First-principles data

formula  space group  case  theory  remark  result
monoclinic HfO2  P21/c  Ti on Hf's site next to Zr on Hf's site, charge -1, spin 1/2, about C1 symmetry, nucleus: Ti with 7 O at 2.03 to 2.32 Å, part of the defect and with the most spin  r2SCAN on HSE06 geometries  not checked against measurements  quadrupole coupling eQVzz/h of ⁴⁷Ti 59.8 MHz
amorphous In-Ga-Zn oxide (In:Ga:Zn = 2:1:1)  -  O atom (bonded to 3 In; to 3 In and 1 Zn without the defect; 2.42 Å from the defect) at an O vacancy (charge +2; the missing O was bonded to 3 In and 1 Zn; nearest metals In at 2.2 Å, In at 2.4 Å, In at 2.4 Å, Zn at 2.9 Å and Ga at 3.5 Å)  HSE06 on r2SCAN geometries  such values missed their lab check; a learned potential made the glass; includes a lasting rearrangement of the glass  quadrupole coupling C_Q of ¹⁷O 6.19 MHz
hydroxylated β-Ga2O3(010) at a terminal OH coverage of 5.8 nm⁻² and a bridging OH coverage of 5.8 nm⁻²  -  O atom (in CHO2; bonded to C, and to Ga of the surface; accepting an H bond from O) of reacted HCOOH (split into CHO2 (on Ga) and H (on O)), adsorbed at a surface density of 0.73 × 10¹⁴ per cm²  r2SCAN+rVV10  other products may be lower  bond length O-C 1.28 Å; bond length O-Ga (to the surface) 2.03 Å; hydrogen-bond length from H to its acceptor (accepted from O) 1.83 Å; height above the adsorbate-free surface's top heavy atom -0.4 Å
corundum (Al2O3)  -  W at an interstitial site, spin state with total moment 0 μB for defect charge +4 and 1 μB for defect charge +3  HISS  the same atoms are lower as another defect; a lower electronic state was found; one charge is never the lowest (negative U); the spin is unsure; it has rearranged away from the named sites; such values missed their lab check  relaxation energy (charge +4, from the geometry of charge +3) 1.27 eV; Huang Rhys factor (charge +4, from the geometry of charge +3) 28; effective phonon energy (charge +4, along the +4/+3 configuration coordinate) 36 meV; relaxation energy (charge +3, from the geometry of charge +4) 1.24 eV; Huang Rhys factor (charge +3, from the geometry of charge +4) 27; effective phonon energy (charge +3, along the +4/+3 configuration coordinate) 37 meV
Ge  Fd-3m  ordered alloy with Se on 1 of 16 Ge sites, neutral Ge15Se cell of symmetry F-43m, in shear on (111) along [11-2], other stresses relaxed  DFT-PBEsol  not checked against measurements; earlier instabilities weren't tested  ideal shear strength (first peak of the true stress) 3.23 GPa; engineering shear strain at the peak stress 29.9 %; change in the ideal shear strength from the pure host's -31.7 %
the reaction RhCl(CO)2* → Rh(CO)2* + Cl* on Rh(111) precovered with 6.0 CH3 per nm²  -  1.01 nm² cell  rev-vdW-DF2  this method missed its lab check on clean surfaces' barriers; the layer rearranges into a higher form than its reference, and a lower one may exist; the search may have missed a lower arrangement of the layer; any barrier to entering the layer is left out  energy of the transition state relative to the gas-phase reactant -2.59 eV
amorphous mixed oxide of indium, gallium and zinc in the atomic proportions 2:1:2  -  In atom (bonded to 6 O; 4.00 Å from the defect) at an O vacancy (charge 0; the missing O was bonded to 1 In, 1 Ga and 1 Zn; nearest metals Ga at 1.7 Å, Zn at 1.8 Å, Zn at 2.6 Å, In at 2.9 Å and Ga at 3.7 Å)  DFT (r2SCAN)  not checked against measurements; a learned potential made the glass; with the core hole its sign may differ  initial-state In 1s binding-energy shift (relative to its element's mean in the defect-free film) 0.39 eV; initial-state In 1s binding-energy shift (relative to the same atom without the defect) 0.10 eV
SiO2/Si(111) (model 2)  -  O atom (bonded to 2 Si at 1.61 to 1.66 Å with an angle of 140°; 3.7 Å from the defect's centre; at the interface) at a Si dangling bond (backed by three Si, a centre of the Pb family) (charge -1; 1.2 Å into the Si from the interface) in a stack  PBEsol ΔSCF on HSE06 geometries  atoms' shifts narrowly missed their lab check; one small model of the interface  core-level O 1s binding-energy shift (relative to the mean line inside the amorphous SiO2 without the defect) -1.37 eV; initial-state part of the O 1s shift (relative to the mean line inside the amorphous SiO2 without the defect) -0.36 eV; final-state (screening) part of the O 1s shift (relative to the mean line inside the amorphous SiO2 without the defect) -1.01 eV
amorphous mixed oxide of indium, gallium and zinc in the atomic proportions 1:2:1  -  Ga atom (bonded to 5 O; 2.65 Å from the defect) at interstitial H (charge +1; as a hydroxyl; nearest metals Zn at 2.2 Å, Zn at 2.6 Å, Ga at 2.7 Å, Ga at 2.8 Å and In at 2.9 Å)  HSE06 on r2SCAN geometries  such values missed their lab check; a learned potential made the glass  quadrupole coupling C_Q of ⁷¹Ga -12.1 MHz
B2Hf  P6/mmm  V_Hf–H complex, H adjacent to 1 B, relative to the defect-free crystal and gas-phase H2, pure Hf as reservoir for the removed Hf  r2SCAN+rVV10 on rescaled r2SCAN geometries  not checked against measurements  solution energy (without zero-point energy) 5.31 eV; solution energy (with zero-point energy from r2SCAN) 5.40 eV
single Zn atom adsorbed on Ir(111)  -  -  RPBE  the same calculation in r2SCAN+rVV10 missed its lab check on barriers  hopping diffusion barrier in the easiest direction 0.104 eV
NH adsorbed on Al-terminated D023-ZrAl3(110)  -  -  rev-vdW-DF2  -  shortest bond from adsorbate N to surface Al 1.87 Å; shortest bond from adsorbate N to surface Zr 2.43 Å; N-H bond length within the adsorbate 1.02 Å
GaF3(01-12) at its fivefold site  -  ligand transfer F* + SiCl4 → Cl* + SiFCl3, which hands Cl to a top Ga atom (originally bonded to 5 F; already with 2 Cl in place of as many F), A = 2.01 nm² per surface cell  HSE06-D3(BJ)//r2SCAN+rVV10  not checked against measurements; other bonds change too; the ligand ends on another atom  reaction energy (from the separated reactants to the separated products) -0.83 eV; desorption energy of the gaseous product 0.08 eV
wurtzite GaN  P6_3mc  Be-Li pair (Be_i–Li_Ga), spin state with total moment 1 μB for defect charge +1 and 0 μB for defect charge 0  DFT (r2SCAN)  it has rearranged away from the named sites; the same atoms are lower as another defect; one charge would lose its carrier to a band; depends on the cell's size; from an extrapolated curve; such barriers missed their lab check, and real ones can be far lower  Marcus capture barrier (hole capture at charge 0) 0.14 eV
organosilicate glass (SiCOH) with CH2 as a quarter of its bridges (modelled as Si32C16O48H32)  -  reaction Si-C + HBr → Si-Br + H-C of one molecule with one Si-C bond, at one 1.87 Å bond picked for a low product, with the attacked Si bonded to 2 O and 2 C, and the leaving C to 2 H and 2 Si at angles of 103°, 114° and 116° to the bond  r2SCAN on r2SCAN+rVV10 geometries  the same calculation in r2SCAN+rVV10 missed its lab check on reaction energies; the glass is a bond-switching model  reaction energy (from the free gas and the empty glass, negative if favourable) -0.87 eV
MgO  Fm-3m  N on O's site next to Ti on Mg's site, charge +1, atom: Ti with 1 N at 1.82 Å and 5 O at 2.04 to 2.25 Å, part of the defect  HSE06 ΔSCF on r2SCAN geometries  such values missed their lab check, which had only other elements  core-level Ti 2p binding-energy shift (relative to Ti on Mg's site at charge +2) -1.81 eV
HfZrO4  Pc  C on O's site next to F on O's site, polar orthorhombic phase, Hf and Zr in alternate (001) planes, charge -2, spin 1/2, on the O site with 1 Hf and 2 Zr at a mean 2.11 Å and the O site with 2 Hf and 2 Zr at a mean 2.19 Å, about C1 symmetry, nucleus: Zr with 7 O at 2.08 to 2.22 Å, 3.31 Å from the atom with the most spin  hybrid DFT (HSE06)  hardly checked against measurements for such a metal; much of the isotropic part may be the PAW potential's error; the isotropic part is numerically unsure by about 3 MHz; the orbital term is left out, and may be large; the isotropic part lacks core polarization  isotropic ⁹¹Zr hyperfine coupling a 21.6 MHz
the gas-phase oxidative addition Rh(acac)(CO) + PH3 → RhH(acac)(PH2)(CO)  -  acac: acetylacetonate  PW6B95-D3(BJ)//ωB97X-D3(BJ)  the same calculation in ωB97M-V missed its lab check on transition metals' reaction enthalpies; the bond is only partly broken in the product  reaction enthalpy at 298 K -121.4 kJ/mol
diamond cubic Si  Fd-3m  Ga on Si's site next to Pt on Si's site, charge -1, atom: Ga with 3 Si at 2.39 to 2.41 Å and 1 Pt at 2.49 Å, part of the defect  r2SCAN ΔSCF  such values missed their lab check, which had only other elements; the ground state's spin is unsure; one k-point can split like atoms by about 0.3 eV  initial-state part of the Ga 2p shift (relative to Ga on Si's site at charge -1) 0.29 eV
gas-phase reaction MoCp2 + cyclo[NHSiH2NHSiH2] → MoH(cyclo[NSiH2NHSiH2])Cp2  -  second reactant: a molecular model of a silazane ring of two Si; surface modeled: silicon nitride  r2SCAN-D4//ωB97X-D3(BJ)  not checked against measurements; a structure keeps a stray imaginary mode  activation enthalpy at 298 K (from separated reactants, triplet path) 108.2 kJ/mol
amorphous SiO2 with 4.1 OH per nm²  -  reaction O-H* + O-GaCl2* → (O)2GaCl* + HCl (later ligand exchange; following O-H* + GaCl3 → O-GaCl2* + HCl; the grafted Ga is bonded to one O and one OH of the surface), 1.45 nm² cell  HSE06-D3(BJ)//r2SCAN+rVV10  one patch of a glass that a learned potential made  theoretical gap of the thin slab with its surface states (before the step) 6.81 eV; highest occupied level of the slab (before the step, relative to vacuum) -8.97 eV; lowest unoccupied level of the slab (before the step, relative to vacuum) -2.16 eV; theoretical gap of the thin slab with its surface states (at the transition state) 6.95 eV
Al interstitial in a-HfAl2O5  -  q = +3 e, Fermi level in mid-gap, arithmetic mean over the global-minimum sites of the cells  DFT (r2SCAN)  not checked against measurements; a learned potential made the glass; the glass settled further in some cells  solution energy (against bulk Al) -3.25 eV; solution energy (against a free Al atom) -6.84 eV
m-O2Zr  -  Y-F pair (Y_Zr–F_O), charge-state-specific ground-state geometry  hybrid DFT (HSE06)  the supercell may bias an open shell's anisotropy; not checked against measurements  change in formation energy at a hydrostatic volume change of -1.5% (charge +1, Fermi level at the valence band top) 103 meV; change in formation energy at a hydrostatic volume change of +1.5% (charge +1, Fermi level at the valence band top) -135 meV; change in formation energy at -2% biaxial strain in the (001) plane (charge +1, Fermi level at the valence band top) 144 meV; change in formation energy at +2% biaxial strain in the (001) plane (charge +1, Fermi level at the valence band top) -215 meV; change in formation energy at -1% strain under uniaxial stress along [100] (charge +1, Fermi level at the valence band top) 19 meV; change in formation energy at +1% strain under uniaxial stress along [100] (charge +1, Fermi level at the valence band top) -30 meV
La/H co-substituted tetragonal HfO2 of space group P42/nmc, with La on 6.25% of cation sites and H on 3.12% of anion sites  -  relaxed lattice parameters and positions (zero stress), one Hf30La2O62H2 SQS, no configurational averaging  r2SCAN+rVV10  not checked against measurements; the tetragonal cell is distorted, and is tetragonal only on average  mean optical permittivity 4.77
Al3Ru2  I4/mmm  self-supporting film (orientation (110), thickness 0.87 nm), 4 atomic layers thick, [1-10] transport direction, T = 300 K  PBEsol + non-self-consistent spin-orbit coupling on rescaled r2SCAN geometries  not checked against measurements  ballistic conductance per width (Fermi level shifted by -0.2 eV) 7.56 G₀/nm; ballistic conductance per width (Fermi level shifted by -0.1 eV) 6.61 G₀/nm; ballistic conductance per width (Fermi level shifted by +0.1 eV) 4.99 G₀/nm; ballistic conductance per width (Fermi level shifted by +0.2 eV) 4.55 G₀/nm
a bilayer of HfSSe (S-Hf-Se from the bottom) on HfSSe (Se-Hf-S from the bottom) in AcB CbA stacking  -  sites lettered from the bottom, anions in capitals  optB86b-vdW  not checked against measurements; sensitive to the choice of valence shells  interlayer spacing between the facing atomic planes 3.099 Å
ordered AlSb0.75As0.25  P-43m  Pd on the Al site, chemically ordered alloy, growth conditions giving the lowest formation energy, Δμ(Pd) = -1.36 eV, Δμ(Al) = -0.48 eV with respect to elemental Pd and Al  r2SCAN+rVV10 with HSE06 band edges  the defect may not keep this charge in a larger cell; not checked against measurements  formation energy with Fermi level at valence band top (charge +2) 2.80 eV; formation energy with Fermi level at valence band top (charge -3) 6.55 eV
α-OSn  P4/nmm  N on the O site, charge -1, S4 but nearly D2d symmetry, atom: the defect's N, with 4 Sn as neighbours  DFT (r2SCAN)  -  single-atom (Einstein) wavenumber (stiffest axis, with all other atoms held) 527 cm-1; single-atom (Einstein) wavenumber (middle axis, with all other atoms held) 523 cm-1; single-atom (Einstein) wavenumber (softest axis, with all other atoms held) 453 cm-1
CH3CH(CH3)NC(CH3)NC(CH3)CH3 adsorbed on the Al-terminated NiAl(100) surface  -  -  detailed balance with unit sticking on RPBE//rev-vdW-DF2  the same calculation in rev-vdW-DF2 missed its lab check on binding energies  log10 of the desorption rate constant in s⁻¹ (200 °C) 2.0; log10 of the desorption rate constant in s⁻¹ (300 °C) 5.2; log10 of the desorption rate constant in s⁻¹ (400 °C) 7.4
CNb  Fm-3m  Pd diffusion by exchange with a vacancy, substitutional on the C site, paired with V_C  PBEsol on r2SCAN geometries  not checked against measurements; the ideal crystal is unstable in this method  solute-vacancy binding energy (positive if they attract) 0.00 eV
amorphous ternary oxide containing gallium and zinc in a mole ratio of 2 to 1  -  Ga atom (with a share of the trapped electrons; neighbours O at 1.83, 1.97 and 2.00 Å; nearest metal Ga at 2.46 Å; 2.41 Å from the defect) at interstitial H (charge -1; as a hydroxyl; nearest metals Zn at 2.4 Å, Ga at 2.4 Å, Ga at 2.4 Å, Zn at 2.5 Å and Ga at 2.6 Å)  r2SCAN ΔSCF  not checked against measurements; a learned potential made the glass; metals trap two of the electrons; includes a lasting rearrangement of the glass; without the cell's charged background, about 0.2 eV higher per unit of positive charge  core-level Ga 2p binding-energy shift (relative to its element's mean in the defect-free film) -0.38 eV
surface dissociation step SiI2CH3* + * → SiICH3* + I* on Si/Ti-terminated Ti5Si3(0001)  -  -  harmonic transition-state theory on rev-vdW-DF2  this method missed its lab check on barriers; the program warned about an electronic state; no saddle was found on the path  log10 of the forward rate constant in s⁻¹ (200 °C) 5.8; log10 of the forward rate constant in s⁻¹ (300 °C) 7.3; log10 of the forward rate constant in s⁻¹ (400 °C) 8.3; log10 of the backward rate constant in s⁻¹ (300 °C, per site at unit coverages) -3.6